orthorhombic La3TiO6 in No. 36 was studied in r2SCAN+U, where its formation energy equals -3.60 eV/atom.